A15 Nb3Al (Pm-3n) by optB88-vdW => magnetic moment per atom 0.00 μB per atom
AlB2-type VB2 (P6/mmm) by HSE06 => magnetic moment per atom 0.03 μB per atom
CeNaP<sub>2</sub>Se<sub>6</sub> (P2<sub>1</sub>/c) by LDA => magnetic moment per atom 0.10 μB per atom
filled skutterudite Fe<sub>4</sub>CeP<sub>12</sub> by r2SCAN+rVV10 => magnetic moment per atom 0.00 μB per atom